Calculated properties

Within DFT-r2SCAN, Ni16Zr3Nd5As12 in #189 is found to have an average volume per atom of 16 Å³/atom.